Computed values

InGa2AlO6 in R3, No. 146 (under uniaxial strain of -2.25% in the [1-100] direction, other dimensions fixed) was studied in SevenNet-0 (machine-learned potential), where its elastic strain energy equals 5.531 meV/atom and its longitudinal stress in uniaxial tension (+) or compression (−) equals -7.667 GPa. RbLiFBr in R3m, No. 160 was studied in r2SCAN+D4, where its effective mass of electrons equals 0.47 m0. Zr7Co6 in R-3m, No. 166 was studied in MACE-MPA-0 (machine-learned potential), where its atomic volume equals 17 Å^3/atom. PdNi3Si4 in Pm, No. 6 (-1.2% [001] uniaxial strain) was studied in SevenNet-l3i5 (machine-learned potential), where its atomic volume equals 13 Å^3/atom. Within GGA-PBEsol, TiSiC2 in P63mc, No. 186 is found to have an atomic volume of 12 Å^3/atom. Within DFT-LDA, SnBiSbS4 in R3m, No. 160 is found to have a C33 of 59.40 GPa, a C44 of 38.80 GPa and a ν_VRH of 0.237. Within r2SCAN meta-GGA, SrVFeO4 in Cm is found to have a magnetization M of 0.0 μB per atom. Within GGA-PBEsol, Hf2TiGeO8 in P2 (remark: doubtful) is found to have an effective mass of electrons of 1.13 m0. Within DFT-LDA, CuSnO2 in P4mm, No. 99 (remark: doubtful: it relaxed to a cell whose proportions differ from the given one's by over 8%) is found to have a C13 of 37.60 GPa, a C33 of 33.32 GPa, a C44 of 11.03 GPa and a ν_VRH of 0.305. Ca3In2As4 in Pnnm (+3% biaxial strain in the (010) plane) was studied in GGA-PBEsol (remark: doubtful), where its elastic strain energy equals 13.11 meV/atom. Ba2ZrTiO6 in Amm2, No. 38 (under biaxial strain of +3% in the (001) plane, other dimensions fixed) was studied in GGA-PBE, where its harmonic average of the effective mass of holes over crystal directions equals 1.345 m0. Within vdW-DF2, LiBeN in P21/c, No. 14 (remark: doubtful: it includes the strain energy of another functional's geometry) is found to have an enthalpy of formation of -1.1 eV per atom. Within GGA-PBEsol, Hf6C5N in P-3m1, No. 164 is found to have an atomic volume of 12 Å^3/atom. NaAgFBr in R3m was studied in WC, where its enthalpy of formation equals -1.3 eV per atom. Within GGA-PBE, CdZn2S3 in P3m1, No. 156 (+2.4% isotropic strain within the (0001) plane) (remark: without LO-TO splitting) is found to have a highest-frequency Γ mode without LO–TO splitting of 316 cm⁻¹. Si3V2CN4 in R-3m, No. 166 was studied in PET-OMat-S (machine-learned potential) (remark: without LO-TO splitting), where its highest-frequency Γ mode without LO–TO splitting equals 750 cm⁻¹.